{"formula": "decomposition of adsorbed Ru(PF3)3 to adsorbed Ru(PF3)2 and adsorbed PF3 on the Ru(0001) surface", "xc": "harmonic transition-state theory on rev-vdW-DF2", "remark": "this method missed its lab check on barriers; a ligand is bound by another atom than usual; an earlier saddle may be higher", "log10 kb (s⁻¹ per site, unit coverages) at 300 °C": 7.4}
{"formula": "the reaction AlH(CH3)2Cl* → AlH(CH3)2* + Cl* on Al/Cu-terminated θ-CuAl2(101)", "xc": "harmonic transition-state theory on optB88-vdW//rev-vdW-DF2", "remark": "the same calculation in rev-vdW-DF2 missed its lab check on barriers", "log10 kb (s⁻¹ per site, unit coverages) at 300 °C": 10.2}
{"formula": "F-transfer step from adsorbed SiHF3 to the Ir(100) surface, SiHF3* → SiHF2* + F*", "xc": "harmonic transition-state theory on r2SCAN+rVV10//rev-vdW-DF2", "remark": "the same calculation in rev-vdW-DF2 missed its lab check on barriers; the path may rise further; it probably has a faster way to split; only an estimate, as no saddle converged; a reactant or product has no intact minimum; further bonds break past the saddle", "log10 kb (s⁻¹ per site, unit coverages) at 300 °C": 11.7}